First-principles data

Task: estimate the PBEsol result for Rb$_2$PdF$_3$I [No. 38].
Answer: mean electron effective mass 0.99 electron masses